{"compound": "surface reaction Al(N(CH3)2)F(ads) → Al(N(CH3)2)(ads) + F(ads) on Al3Ta(110) with Al termination", "method": "harmonic transition-state theory on rev-vdW-DF2", "remark": "this method missed its lab check on barriers", "log10(k_f/s⁻¹) at 200 °C": 3.2, "log10(k_f/s⁻¹) at 300 °C": 4.8, "log10(k_f/s⁻¹) at 400 °C": 5.9, "lg(k_rev/s⁻¹) at 300 °C, site-normalised, unit coverages": 12.1}
{"compound": "InGaZnO4 in a low-density amorphous state at 5.24 g/cm³", "system": "O atom (bonded to 1 In, 2 Ga and 1 Zn; to 2 Ga and 1 Zn without the defect; 2.77 Å from the defect) at an O vacancy (charge +2; the missing O was bonded to 2 In and 1 Zn; nearest metals In at 2.0 Å, In at 2.1 Å, Zn at 2.3 Å, Ga at 3.1 Å and Zn at 3.2 Å)", "method": "LAK on r²SCAN geometries", "remark": "such values missed their lab check; a learned potential made the glass; includes a lasting rearrangement of the glass; the sign means little, as η is near 1", "¹⁷O C_Q [MHz]": -2.19}
{"compound": "the gas-phase reaction Si(CH3)3(NHSi(CH3)3) + Si(O)(OSiH3)3 → Si(CH2)(CH3)2(NHSi(CH3)3) + Si(OH)(OSiH3)3", "system": "second reactant: a molecular model of a non-bridging oxygen, which is an Si-O radical; surface modeled: silica", "method": "ωB97X-D3(BJ)", "molar reaction entropy Δ_rS at T = 298 K and p = 1 bar [J/(mol K)]": 3.3, "zero-point vibrational energy contribution to the heat of reaction [kJ mol⁻¹]": -4.4}
{"compound": "surface reaction Al(CH3)3Br_ads → Al(CH3)3_ads + Br_ads on Al3Sc(111), Al/Sc termination", "method": "RPBE//rev-vdW-DF2", "remark": "an adsorbate has partly split", "activation energy from the adsorbed reactant [eV]": 0.11}
{"compound": "gaseous Ir(NH2NH)(C2H4)2", "method": "ωB97X-D3(BJ)", "permanent dipole moment [D]": 3.35}
{"compound": "unsupported 8-cation-layer (011) slab cleaved from ferroelectric o-ZrO2 (Pca21)", "system": "polar axis ∥ c, adsorbate-free, P+ and P− faces refer to the as-cut slab", "method": "r²SCAN+rVV10", "remark": "not checked against measurements", "E(parent bulk) − E(monoclinic P21/c bulk) [meV per cation]": 34.8}
{"compound": "elementary step Ir(CH2CHCH2)3* + * → Ir(CH2CHCH2)2(CH2CHCH)* + H* on Ir(111)", "method": "optB88-vdW//rev-vdW-DF2", "remark": "the same calculation in rev-vdW-DF2 missed its lab check; the barrier may be too low, as DFT didn't follow the whole path; no saddle, as the path falls straight to the products", "barrier along the proposed path, relative to the adsorbed reactant [eV]": 0.31, "E_max(proposed path) − E(gas-phase reactant) [eV]": -1.10}
{"compound": "monoclinic HfO2", "system": "Si_Hf, charge 0, atom: O with 1 Si at 1.64 Å and 2 Hf at 2.07 to 2.17 Å, 1.6 Å from the defect", "method": "r²SCAN", "ground-state q_Bader(O) [e]": -1.47, "defect-induced change in the Bader charge on oxygen [e]": -0.18}
{"compound": "disordered RuO2 layer on Ru(0001), with 3.8 OH per nm² (a model of ruthenium's native oxide)", "system": "reaction O-[C3H9Si]* + HfCl4 → O-HfCl3* + [C3H9Si]Cl at a full inhibitor layer of (dimethylamino)trimethylsilane (bound by SiMe3(NMe2) + H* → SiC3H9* + C2H7N; 2.5 per nm²), in-plane cell area 1.57 nm²", "method": "optB88-vdW//r²SCAN+rVV10", "remark": "not checked against measurements; its electronic state is in doubt; one patch of a glass that a learned potential made", "TS energy relative to separated reactants [eV]": 2.05, "activation barrier from the adsorbed state [eV]": 2.59, "energy change of reaction from isolated reactants to adsorbed products [eV]": -0.39, "reaction energy to the fully separated products, referenced to the separated reactants [eV]": -0.36}
{"compound": "breaking of the silicon-silicon bond in Si(SiH3)2F-SiH3 (a molecular model of silicon) by the F⁻ ion in water", "system": "plus 3 explicit H2O, etchant conc. 1 M, proceeding associatively", "method": "ωB97M-V/C-PCM//B3LYP-D4", "remark": "this method missed its lab check", "Gibbs energy of activation at 25 °C taken as the largest increase from the reactants or any preceding minimum [kJ mol⁻¹]": 65.4, "log₁₀(k_TST/s⁻¹) per bond (25 °C, [etchant] = 1 M)": 1.3}
{"compound": "surface step CCHCHCHCHC* + O* → CCHCHCCHC* + OH* on the (111) face of rhodium", "method": "r²SCAN+rVV10//rev-vdW-DF2", "remark": "the same calculation in rev-vdW-DF2 missed its lab check; the slab's lower magnetic state isn't used", "barrier height from the separately adsorbed reactants [eV]": 1.50}
{"compound": "gas-phase dissociative electron attachment e⁻ + SnMeF2 → SnMeF + F⁻", "method": "ωB97M-V//ωB97X-D3(BJ)", "remark": "not checked against measurements", "thermochemical threshold at 0 K [eV]": 0.22}
{"compound": "Cl-covered Si(100)-p(2×1) with all dimers doubly occupied (one Cl per dimer Si)", "system": "C atom (in C4H10Al; bonded to 2 H, C and Al; one of 2 alike) of reacted AlEt3 (split into C4H10AlCl (with Cl from the slab, with no bond to the surface) and C2H5 (on Si)), at a coverage of 0.85/nm²", "method": "r²SCAN ΔSCF on r²SCAN+rVV10 geometries", "remark": "not checked against measurements; other products may be lower", "C 1s chemical shift referenced to C attached to 2 H, C and Al in triethylaluminum (TEA) vapor [eV]": -1.00, "initial-state part of the C 1s shift (relative to C bonded to 2 H, C and Al in gaseous AlEt3) [eV]": 0.22, "final-state (screening) part of the C 1s shift (relative to C bonded to 2 H, C and Al in gaseous AlEt3) [eV]": -1.22}
{"compound": "bare Ru(0001) surface", "system": "C atom (in C2H5; bonded to 3 H and C) of the adsorbed product of the step ZnEt2 → ZnEt* + Et*, at a coverage of 0.99/nm²", "method": "r²SCAN ΔSCF on r²SCAN+rVV10 geometries", "remark": "not checked against measurements; the product may have lower forms", "C 1s binding energy shift relative to C bonded to 3 H and C in gas-phase diethylzinc, after adding the work function of the adsorbate-free surface [eV]": -0.89, "initial-state part of the C 1s shift (relative to C bonded to 3 H and C in gaseous ZnEt2, after adding the adsorbate-free surface's work function) [eV]": 1.44, "final-state (screening) part of the C 1s shift (relative to C bonded to 3 H and C in gaseous ZnEt2, after adding the adsorbate-free surface's work function) [eV]": -2.33}
{"compound": "a-Al2O3 with a surface OH coverage of 7.2 per nm²", "system": "reaction O-H* + MoO2Cl2 → O-MoO2Cl* + HCl at a full inhibitor layer of benzotriazole (bound by benzotriazole + OH* → C6H4N3* + H2O; 3.6 per nm²), surface cell area 1.11 nm², p = 10 Pa", "method": "transition-state theory on ωB97M-V//r²SCAN+rVV10", "remark": "not checked against measurements; one patch of a glass that a learned potential made; the slab has a lower form; with estimated vibrations", "Arrhenius activation energy of the reaction from the adsorbed state at 400 °C [eV]": 1.34, "log10 of the forward rate constant from the adsorbed state (s⁻¹) at 400 °C": 1.3, "log k_b (base 10, backward reaction, s⁻¹) at 400 °C": 7.9, "Arrhenius activation energy for desorption of the gaseous product at 400 °C [eV]": 0.57, "decadic logarithm of the rate constant for release of the gaseous product from the surface in s⁻¹ at 400 °C": 11.8, "decadic logarithm of the reaction probability per incident molecule at 400 °C": -12.2}
{"compound": "gas-phase dissociative electron attachment e⁻ + Ge(OMe)4 → Ge(OMe)3⁻ + OCH3", "method": "PBE0-D3(BJ)//ωB97X-D3(BJ)", "remark": "not checked against measurements", "thermochemical threshold at 0 K [eV]": 1.18}